| Formula | Symmetry | Case | Method | Remark | Result |
|---|---|---|---|---|---|
| β-Si3N4 | P63/m, hexagonal | nearest-neighbor Va_N–C_N pair, on N bonded to 3 Si at 1.73 Å on average and N bonded to 3 Si at 1.74 Å on average, magnetization 1 μB per cell at charge -1 and 0 μB per cell at charge -2, not the lowest-energy form at charge -2 | HSE06 | the pair isn't bound at some charges; such barriers missed their lab check, and real ones can be far lower | classical electron trapping barrier from configuration-coordinate potential energy curves, defect charge -1 before capture 0.25 eV; Marcus barrier for conduction-band electron capture by the -1 charge state 0.16 eV; Marcus barrier for hole capture in charge state -2 1.81 eV |
| InGaZnO4 | P2/m | Hf on In's site next to interstitial F, with its cations ordered, on the In site with 6 O neighbours at a mean 2.19 Å, net spin 1 μB at charge +1 and 0 μB at charge 0, in a metastable form at charge 0 | HSE06 | such barriers missed their lab check, and real ones can be far lower | classical electron trapping barrier from configuration-coordinate potential energy curves, defect charge +1 before capture 0.00 eV; Marcus barrier for conduction-band electron capture by the +1 charge state 0.00 eV; ΔEb for hole capture, q = 0 (classical, from potential energy curves along the configuration coordinate) 0.00 eV; Marcus barrier for hole capture in charge state 0 0.01 eV |
| m-HfO2 | - | nearest-neighbor H_i–Ca_Hf pair, net spin moment: 1 μB for charge 0, 0 μB for charge -1 | HSE06 | one charge is never the lowest (negative U); such barriers missed their lab check, and real ones can be far lower | classical electron trapping barrier from configuration-coordinate potential energy curves, defect charge 0 before capture 1.47 eV |
| c-Si | - | nearest-neighbor Cr_i–Au_Si pair, net spin moment: 2 μB for charge +1, 3 μB for charge 0 | HISS | may be a broken-symmetry spin state; from an extrapolated curve; such barriers missed their lab check, and real ones can be far lower | classical electron trapping barrier from configuration-coordinate potential energy curves, defect charge +1 before capture 2.47 eV; ΔEb for hole capture, q = 0 (classical, from potential energy curves along the configuration coordinate) 0.22 eV |
| diamond-cubic Ge | Fd-3m | Bi on Ge's site next to S on Ge's site, net spin 1 μB at charge 0 and 0 μB at charge -1 | DD-r2SCAN | it has rearranged away from the named sites; one charge is never the lowest (negative U); from an extrapolated curve; such barriers missed their lab check, and real ones can be far lower | classical electron trapping barrier from configuration-coordinate potential energy curves, defect charge 0 before capture 0.06 eV; Marcus barrier for conduction-band electron capture by the 0 charge state 0.05 eV; Marcus barrier for hole capture in charge state -1 0.08 eV |
| hexagonal La2O3 | - | Ni_La, net spin moment: 5 μB for charge +2, 4 μB for charge +1 | r2SCAN | the same atoms are lower as another defect; the spin is unsure; the host also self-traps holes; such barriers missed their lab check, and real ones can be far lower | ΔEb for hole capture, q = +1 (classical, from potential energy curves along the configuration coordinate) 0.09 eV |
| ordered Hf0.5Zr0.5O2 | Pc, monoclinic | nearest-neighbor Va_O–Y_Zr pair, O site, 1 Hf + 2 Zr neighbours at a mean 2.11 Å, net moment 1 μB at charge -2 and 0 μB at charge -3 | HSE06 | one charge is never the lowest (negative U); the pair isn't bound at some charges; such barriers missed their lab check, and real ones can be far lower | classical electron trapping barrier from configuration-coordinate potential energy curves, defect charge -2 before capture 0.06 eV; Marcus barrier for conduction-band electron capture by the -2 charge state 0.06 eV |
| wurtzite GaN | - | nearest-neighbor Zn_Ga–Mg_Ga pair, net spin moment: 1 μB for charge -1, 0 μB for charge -2 | DD-r2SCAN | the pair isn't bound at some charges; such barriers missed their lab check, and real ones can be far lower | classical electron trapping barrier from configuration-coordinate potential energy curves, defect charge -1 before capture 1.04 eV; Marcus barrier for conduction-band electron capture by the -1 charge state 1.72 eV; Marcus barrier for hole capture in charge state -2 0.28 eV |
| cubic Y2O3 | - | Si_Y, Y site type: 6 × O at mean 2.28 Å, spin polarization 1 μB at q = 0 and 0 μB at q = -1, metastable minimum used for q = 0 | HSE06 | it has rearranged away from the named sites; one charge is never the lowest (negative U); such barriers missed their lab check, and real ones can be far lower | classical electron trapping barrier from configuration-coordinate potential energy curves, defect charge 0 before capture 0.04 eV; Marcus barrier for conduction-band electron capture by the 0 charge state 0.03 eV |
| wurtzite BeO | P63mc | interstitial H, net spin 1 μB at charge 0 and 0 μB at charge -1 | HISS | one charge is never the lowest (negative U); such barriers missed their lab check, and real ones can be far lower | classical electron trapping barrier from configuration-coordinate potential energy curves, defect charge 0 before capture 0.95 eV; Marcus barrier for conduction-band electron capture by the 0 charge state 0.69 eV; ΔEb for hole capture, q = -1 (classical, from potential energy curves along the configuration coordinate) 1.12 eV; Marcus barrier for hole capture in charge state -1 0.69 eV |
| zinc blende SiC | - | Fe_Si, net spin moment: 2 μB for charge +2, 1 μB for charge +1 | HSE06 | the spin is unsure; such barriers missed their lab check, and real ones can be far lower | ΔEb for hole capture, q = +1 (classical, from potential energy curves along the configuration coordinate) 0.00 eV; Marcus barrier for hole capture in charge state +1 0.00 eV |
| zinc blende InP | - | Rh_In, net spin moment: 0 μB for charge +2, 1 μB for charge +1 | r2SCAN | from an extrapolated curve; such barriers missed their lab check, and real ones can be far lower | classical electron trapping barrier from configuration-coordinate potential energy curves, defect charge +2 before capture 1.03 eV |
| α-quartz SiO2 | P3221 | B on Si's site next to P on Si's site, net spin 1 μB at charge -1 and 0 μB at charge -2, in a metastable form at charge -2 | r2SCAN | one charge is never the lowest (negative U); the pair isn't bound at some charges; such barriers missed their lab check, and real ones can be far lower | classical electron trapping barrier from configuration-coordinate potential energy curves, defect charge -1 before capture 0.16 eV; Marcus barrier for conduction-band electron capture by the -1 charge state 0.12 eV; Marcus barrier for hole capture in charge state -2 1.39 eV |
| bixbyite In2O3 | Ia-3 | Sn on In's site next to a vacancy of In, on the In site with 6 O neighbours at a mean 2.18 Å and the In site with 6 O neighbours at a mean 2.19 Å, net spin 1 μB at charge -1 and 0 μB at charge -2, in a metastable form at charge -2 | HSE06 | one charge is never the lowest (negative U); such barriers missed their lab check, and real ones can be far lower | classical electron trapping barrier from configuration-coordinate potential energy curves, defect charge -1 before capture 0.00 eV; Marcus barrier for conduction-band electron capture by the -1 charge state 0.00 eV |
| rutile SnO2 | P42/mnm, tetragonal | Ru_Sn, net spin moment: 3 μB for charge +1, 2 μB for charge 0 | HISS | such barriers missed their lab check, and real ones can be far lower | classical electron trapping barrier from configuration-coordinate potential energy curves, defect charge +1 before capture 0.80 eV; Marcus barrier for conduction-band electron capture by the +1 charge state 0.84 eV; ΔEb for hole capture, q = 0 (classical, from potential energy curves along the configuration coordinate) 0.30 eV; Marcus barrier for hole capture in charge state 0 0.27 eV |
| rutile TiO2 | P42/mnm, tetragonal | Zn_Ti, net spin moment: 1 μB for charge -1, 0 μB for charge -2 | HISS | one charge is never the lowest (negative U); depends on the cell's size; the host also self-traps holes; from an extrapolated curve; such barriers missed their lab check, and real ones can be far lower | ΔEb for hole capture, q = -2 (classical, from potential energy curves along the configuration coordinate) 0.10 eV; Marcus barrier for hole capture in charge state -2 0.09 eV |